Simulation summary

- As4Be3I4Zn5 [No. 1], (011) facet, against: water: HSE06, as a correction to r²SCAN+rVV10 ionization potential from the HSE06 hybrid functional 5.75 eV, E_vac − EC (HSE06) 2.74 eV
- Ag2F5H4I4Rb3 [No. 111]: DFT-r2SCAN mean atomic volume 24.7 A^3/atom
- KLa4O4Te3Tl [No. 65]: a learned potential, on slabs that it relaxed and DFT didn't ⟨γ⟩_Wulff (MLIP-relaxed slabs, not DFT-relaxed) 0.39 J/m^2, surface area share of the dominant form in the equilibrium morphology (slabs relaxed by ML potential, not DFT) 63 %, Wulff shape flatness (MLIP-relaxed slabs, no DFT relaxation) 4.43, elongation of the Wulff construction from slabs optimized with a machine learning interatomic potential but not with DFT 1.02, Wulff shape sphericity (MLIP-relaxed slabs, no DFT relaxation) 0.66
- BaGaN3TaY [No. 11]: PBEsol, for its lowest face surface energy γ 0.44 J/m^2, work function 1.31 eV
- I6PbTh [No. 163]: DFT-r2SCAN net magnetization 0.00 Bohr magnetons per atom
- PdGa5Al3O14 [P1]: DFT-r2SCAN ε∞ (r2SCAN) 4.47
- LaMnO6SbSr [No. 7]: r²SCAN+U mean atomic volume 13.3 A^3/atom
- Ba9H2F16 [I4/mmm]: r²SCAN+rVV10 DOS effective mass of electrons mde 2.49 m_e, DOS effective mass md* for holes 3.43 m_e, minimum CB to CB+1 separation ΔE_min around the CBM 0.00 eV, m*e along the lightest axis 0.89 m_e, abs(Ec↑ − Ec↓) 0.00 eV, energy separation to the next conduction band at the CBM 0.00 eV
- Mo3N5 [Cmcm], (023) surface: r²SCAN+rVV10 specific surface energy 1.01 J/m^2
- Ag2GaMnSe4 [No. 82], (110) facet, slab: large: RPBE (remark: relaxed again to a volume 8% larger than its try's) energy of hydrogen adsorption with the revised Perdew–Burke–Ernzerhof (RPBE) functional -0.10 eV, ΔE_CO* (RPBE) -0.19 eV, ΔE_H* − ΔE_CO* from RPBE 0.09 eV
- F8NiTi [No. 5]: r²SCAN+rVV10 bulk modulus 49 GPa
- Be3ReSiW [No. 186]: DFT-r2SCAN mean atomic volume 10.6 A^3/atom